Simulation summary

HSE06 predicts that the (001) face of NiV₂O₆ (C2/c) (10.6 Å film) has an ionisation energy of 9.21 eV.

r2SCAN+SOC gives Au on the Ta site (Au_Ta) in α-Ta₂C (1 in 18) a DOS within ~0.4 eV of E_F of 0.251 states/eV per atom.

r2SCAN gives the (110) face of Ti₄IrRh (P4/mmm) (8.6 Å film) an average nearest-neighbor distance of 2.582 Å, a height difference between the highest and lowest nuclei in the film of 6.568 Å and a minimum distance between any two atoms of 2.561 Å.

SOGGA predicts that the (001) face of LaRhSi₂ (Cmcm) (4.2 Å film) has a DOS within ~0.2 eV of E_F of 0.888 states/eV per atom.

r2SCAN predicts that a neutral P vacancy (next to 1 Ga and 3 In) in In2GaP3 (P21) (24-atom cell) has a calculated largest E_g near the Fermi energy of 0.583 eV and a calculated energy gap between occupied and unoccupied states of 0.000 eV.

r2SCAN gives the (110) face of BaAs₂Te₂Se₆ (P-1) (8.6 Å film) an ionisation energy of 5.04 eV.

PBEsol gives the neutral H interstitial (Hᵢ) in Hf₆PdIn₂ (P-62m) (27-atom cell, from the pure elements) an energy of formation of -0.88 eV.

PBEsol predicts that Sc₅CuSe₆S₂ (R3m) has an E_form of -1.56 eV atom⁻¹.

PBEsol+SOC gives Hf on the Zn site (Hf_Zn) in ZnTe (25% Hf) (remark: doubtful: the moment doesn't fit the electron count, so bands are partly filled on this k-mesh) a total spin magnetic moment of the cell of 1.589 μB, a maximum site-projected spin moment of 0.735 μB and a highest atom-resolved orbital moment m_L in absolute value of 0.184 μB.

SCAN+rVV10 gives a neutral Zn vacancy (V_Zn) (site 3 of 3) in Sr₄AuZn₃ (Pmm2) (32-atom cell, from the pure elements) (remark: doubtful: it includes the strain energy of another functional's geometry) an energy of formation of 0.74 eV.

PBEsol+DMFT gives Ru substituting for Ge in orthorhombic CuGeO3 (Pmma) (25% Ru) (remark: not the ground state) a highest long-lived on-site d-electron moment in the paramagnetic (PM) phase of 0.852 μB and a maximum equal-time d-shell moment of 1.251 μB.

PBEsol predicts that a neutral Te vacancy (V_Te) (site 3 of 4) in CdZn₅Te₆ (R3) (24-atom cell, from the pure elements) has an energy of formation of 3.09 eV.

PBEsol gives V₂CS (R-3m) a min. optical phonon freq. at Γ (imag. as negative) of 200.1 cm⁻¹.

PBEsol+D3(BJ) predicts that the (11-20) face of ordered Cd₀.₂Hg₀.₆Zn₀.₂Te (R3m) (9.1 Å film) has an ionisation energy of 5.09 eV.

rVV10 predicts that TiMoSe₄ (Cm) (remark: without LO-TO splitting) has a highest-frequency Γ mode without LO–TO splitting of 297 cm⁻¹.

HSE06 predicts that Zr on the Al site (Zr_Al) (site 1 of 2) in D022 TiAl₃ (1 in 27) (remark: doubtful: it includes the strain energy of another functional's geometry) has an energy of substitution of 0.47 eV.

LDA predicts that a sheet of PdF4 (Cmce) (3 layers) has a DOS within ~0.2 eV of E_F of 0.612 states/eV per atom.

HSE06 predicts that the (10-10) face of Ta₂Fe₃Ga (P6₃/mmc) (8.3 Å film) has a calculated bandgap energy of 0.00 eV.

r2SCAN gives the (010) face of ordered PbS₀.₄Se₀.₂Te₀.₄ (Imm2) (6.2 Å film) a surface energy σ of 0.12 J m-2.

PBEsol+DMFT predicts that the (110) face of half-Heusler ZrNiGe (F-43m) (4.1 Å film) has a highest long-lived on-site d-electron moment in the paramagnetic (PM) phase of 0.015 μB and a maximum equal-time d-shell moment of 1.017 μB.

EAM (force field) gives Fe₈Ni (I4/mmm) a bulk modulus K of 198 GPa.

N12 predicts that Cs₂PtF₄Br₂ (I4/mmm) has a directional harmonic mean hole mass ⟨1/m_h*⟩⁻¹ of 1.974 m_0.

DD-r2SCANH predicts that a neutral Cu interstitial in NaSrCuF6 (P312) (27-atom cell) (remark: doubtful: the k-mesh, or the interpolation on it, may be too coarse) has a calculated energy gap between occupied and unoccupied states of 1.028 eV.

LAK gives AgBiF4 (P4/mmm) (remark: doubtful: it includes the strain energy of another functional's geometry) an E_form of -2.34 eV atom⁻¹.